At the HISS level, H interstitial near the o-Hf₀.₅Zr₀.₅O₂(100)/a-Al₂O₃ interface (within amorphous Al₂O₃, 5.4 Å off interface 2, attached to 1 O in charge state q = +1, to 2 Al in charge state q = -1) (remark: one site in one model; a metastable level in HSE06; the same calculation in HSE06 missed its lab check) shows a transition level above valence band of orthorhombic Hf0.5Zr0.5O2 (+1/0) of 6.26 eV. According to TASK, a complex of one oxygen vacancy and 2 hydrogen atoms near the interface of orthorhombic-phase Hf₀.₅Zr₀.₅O₂(100) on amorphous SiO₂ (1.8 Å from interface 1, on the orthorhombic Hf₀.₅Zr₀.₅O₂ side) (remark: one site in one model; a metastable level in HSE06; a nearby site is lower; a lower state of another sort isn't counted; the same calculation in HSE06 missed its lab check) has a transition level above valence band of orthorhombic Hf0.5Zr0.5O2 (+2/+1) of 4.23 eV.